DFT results

Calculations on a (100) slab of tetragonal chromium tin oxide (CrSnO4) [I-4m2] (5.7 Å film) with r2SCAN+rVV10 yield an E_vac − E_CBM of 5.45 eV. With r2SCAN, we obtain for orthorhombic strontium copper iron fluoride (SrCuFe2F8) [Cmmm] (remark: doubtful: it includes the strain energy of another functional's geometry) a formation energy of -2.68 eV per atom. Calculations on a (101) slab of tetragonal Fr2PoCl4Br2 [I4/mmm] (12.4 Å film) with MS1 yield a theoretical lowest direct band-gap energy E_dir of 3.429 eV. Calculations on a neutral Te vacancy in Cs2TeI4 [I4/mmm] (28-atom cell, from the pure elements) with MACE-MPA-0 (machine-learned potential) yield a formation energy E_f of 1.06 eV. With mBEEF, we obtain for hexagonal tantalum molybdenum silicide (TaMoSi) [P-62m] a D(E) averaged from about 0.4 eV below to about 0.4 eV above E_F of 0.374 states/eV per atom. With r2SCAN+rVV10, we obtain for a (100) slab of tetragonal cobalt palladium silicide (Co2PdSi2) [P4/mbm] (6.6 Å film) an E_vac − E_F of 4.96 eV. With HSE06, we obtain for a (110) slab of tetragonal MoRh2Al intermetallic [P4/mmm] (6.0 Å film) a D(E) averaged from about 0.2 eV below to about 0.2 eV above E_F of 0.624 states/eV per atom. With r2SCAN+SOC, we obtain for neutral Pt on the Sn site in tetragonal Pt5AlSn intermetallic [P4/mmm] (28-atom cell) a D(E) averaged from about 0.4 eV below to about 0.4 eV above E_F of 0.591 states/eV per atom. With HSE06, we obtain for a neutral Fe vacancy (next to 6 Fe, 5 Mn and 3 Ni) in Mn3Fe3Ni [R3m] (28-atom cell) a D(E) averaged from about 0.4 eV below to about 0.4 eV above E_F of 0.332 states/eV per atom, a degree of spin polarisation around E_F of -36.41 % and a max. atomic spin moment m_s of 3.987 μ_B. Calculations on neutral Zn on the Ge site in hexagonal calcium zinc aluminum germanide (Ca3ZnAl3Ge2) [P-62m] (27-atom cell) with HSE06 yield a D(E) averaged from about 0.4 eV below to about 0.4 eV above E_F of 0.264 states/eV per atom. Calculations on Hg substituting for Mg in tetragonal Mg2WPd9 intermetallic [P4/mmm] (1 in 8) with HISS yield a D(E) averaged from about 0.4 eV below to about 0.4 eV above E_F of 0.327 states/eV per atom. Calculations on orthorhombic SrMg6La5 intermetallic [Immm] with r2SCAN+SOC (remark: doubtful: it includes the strain energy of another functional's geometry) yield a formation energy of -0.10 eV per atom. Calculations on a (001) slab of orthorhombic Sc2SbS [Pnma] (13.1 Å film) with PBEsol yield a D(E) averaged from about 0.2 eV below to about 0.2 eV above E_F of 0.801 states/eV per atom. Calculations on a (10-10)-oriented film of La6GaSn2 intermetallic (about 7 Å thick (on the ordered crystal's own axes), with Sc for the outermost La) with LDA yield an E_vac − E_F of 3.52 eV. Calculations on a nanosheet of rhombohedral tin telluride (Sn2Te3) [R-3m] (2 layers) with r2SCAN+rVV10+SOC yield a theoretical E_gap of 0.00 eV. Calculations on tetragonal BaMgBi2 intermetallic [P4/nmm] with PBEsol (remark: without LO-TO splitting) yield an ω_max(Γ) of 251 1/cm. With r2SCAN, we obtain for O substituting for N (next to 3 In and 1 Sc) in trigonal scandium indium aluminum nitride (Sc2In3AlN6) [P31m] (5.56% O) a spectral reflectance at 589 nm of 14.91 %, a real part of the complex refractive index at 589 nm of 2.256, a real part of the complex refractive index at 193 nm of 2.145 and an imaginary part of the refractive index at 193 nm of 1.793. Calculations on tetragonal Fe7Co5Pd2 intermetallic [P4/mmm] with SevenNet-0 (machine-learned potential) yield a Voigt–Reuss–Hill shear modulus of 39.73 GPa, a VRH-averaged elastic modulus E of 107.1 GPa, a C11 of 168.2 GPa, a C12 of 61.51 GPa, a C13 of 115.5 GPa and a C33 of 149.9 GPa. Calculations on a (100) slab of orthorhombic HfPt2Cu intermetallic [Pmmn] (9.1 Å film) with r2SCAN yield an E_vac − E_F of 4.82 eV. Calculations on a neutral Mg interstitial in MgSn3Zn2O6 [Pmm2] (24-atom cell, from the pure elements) with vdW-DF-cx (remark: doubtful: it includes the strain energy of another functional's geometry) yield a formation energy E_f of 0.28 eV. Calculations on a (100) slab of tetragonal In2GaPSb2 [I-4m2] (6.6 Å film) with HSE06 (remark: doubtful: it includes the strain energy of another functional's geometry) yield a surface energy of 0.54 J/m2. With HSE06, we obtain for a (010) slab of monoclinic Ba4Sr2Ca3 intermetallic [C2/m] (4.7 Å film) (remark: doubtful: it includes the strain energy of another functional's geometry) a surface energy of 0.34 J/m2. Calculations on Sn substituting for Ge (site 1 of 2) in tetragonal Si4CGe3 [P-4m2] (1 in 12) with r2SCAN yield a D(E) averaged from about 0.4 eV below to about 0.4 eV above E_F of 0.082 states/eV per atom. With r2SCAN, we obtain for a neutral Ag vacancy in AgCu2 [I4/mmm] (27-atom cell, Cu-rich) a formation energy E_f of 1.21 eV.